Calculated properties

GaBP2 (P3m1), +1% biaxial strain in the (0001) plane; GGA-PBEsol; unit-cell parameter a: 3.526 Å; cell parameter along the c axis: 5.899 Å; density ρ: 3.724 g/cm3; average distance from each atom to its closest neighbor: 2.085 Å; minimum distance from B to its nearest neighbors: 1.978 Å; first-shell B bond distance (max.): 2.124 Å
MgGeN2 (P3m1); GGA-PBEsol; unit-cell parameter a: 3.213 Å; cell parameter along the c axis: 5.383 Å; density ρ: 4.311 g/cm3; average distance from each atom to its closest neighbor: 1.884 Å; first-shell N bond distance (max.): 2.151 Å [measured: MgGeN2 (Pna21): density 4.41 g/cm³ (X-ray density, X-ray powder diffraction)]
MnFe2Pt4Ni5 (Pmmm), -1% uniaxial strain along [100]; GGA-PBEsol; unit-cell parameter a: 3.604 Å; lattice parameter b: 3.717 Å; cell parameter along the c axis: 11.11 Å; density ρ: 13.84 g/cm3; average distance from each atom to its closest neighbor: 2.543 Å; minimum distance from Mn to its nearest neighbors: 2.574 Å
SnS2 (I-42d); GGA-PBEsol; unit-cell parameter a: 5.742 Å; cell parameter along the c axis: 10.02 Å; density ρ: 3.678 g/cm3; average distance from each atom to its closest neighbor: 2.411 Å [measured: SnS2 (hexagonal, P-3m1): density 4.5 g/cm³]
Sr2IrNiO6 (I4/m), at 16 GPa; GGA-PBE (remark: doubtful); unit-cell parameter a: 5.361 Å; cell parameter along the c axis: 7.850 Å; density ρ: 7.687 g/cm3; average distance from each atom to its closest neighbor: 2.042 Å; minimum distance from Ni to its nearest neighbors: 1.935 Å; first-shell Ni bond distance (max.): 1.985 Å
Ba2LaNbS6 (C2/m), +0.8% biaxial strain in the (001) plane; GGA-PBE; unit-cell parameter a: 12.53 Å; lattice parameter b: 7.281 Å; cell parameter along the c axis: 7.395 Å; density ρ: 4.200 g/cm3; average distance from each atom to its closest neighbor: 2.644 Å; minimum distance from S to its nearest neighbors: 2.463 Å
Tm9Co5Si8 (Immm); GGA-PBE; unit-cell parameter a: 4.067 Å; lattice parameter b: 8.905 Å; cell parameter along the c axis: 21.94 Å
Re2AgGa (P4/mmm), at 8 GPa; r²SCAN; unit-cell parameter a: 2.954 Å; density ρ: 15.80 g/cm3; average distance from each atom to its closest neighbor: 2.611 Å; minimum distance from Ga to its nearest neighbors: 2.553 Å; first-shell Ga bond distance (max.): 2.553 Å; dilatation ΔV/V: -3.292 %
Ho3Co3Hg (Cmcm); GGA-PBE; unit-cell parameter a: 4.242 Å; lattice parameter b: 9.877 Å; cell parameter along the c axis: 13.03 Å
Ti2SSe3, sheet, +1.5% uniaxial strain in its plane, at right angles to a shortest lattice vector; LDA; unit-cell parameter a: 3.384 Å; lattice parameter b: 5.989 Å; average distance from each atom to its closest neighbor: 2.445 Å; vertical distance between the top and bottom atoms: 3.113 Å; minimum distance from Se to its nearest neighbors: 2.508 Å; first-shell Se bond distance (max.): 2.537 Å
Mn3NiN (P4/mmm); GGA-PBEsol; unit-cell parameter a: 3.696 Å; cell parameter along the c axis: 3.729 Å; density ρ: 7.743 g/cm3; average distance from each atom to its closest neighbor: 2.004 Å
TiTaSi4 (Amm2), +1.5% biaxial strain in the (001) plane; GGA-PBEsol; unit-cell parameter a: 3.629 Å; lattice parameter b: 3.581 Å; cell parameter along the c axis: 13.36 Å; density ρ: 6.523 g/cm3; average distance from each atom to its closest neighbor: 2.530 Å; minimum distance from Si to its nearest neighbors: 2.425 Å